Computed values

oxygen vacancy with incorporated nitrogen near the interface between amorphous Al2O3 and the amorphous InGaZnO4 beneath it (z = 6.4 Å into amorphous InGaZnO4, with z = 0 at interface 1) was studied in TASK (remark: one site in one model; the glass itself may hold the carrier; includes a wider rearrangement of the stack; the same calculation in HSE06 missed its lab check), where its (+3/+2) charge transition level above the a-InGaZnO4 VBM equals 1.58 eV.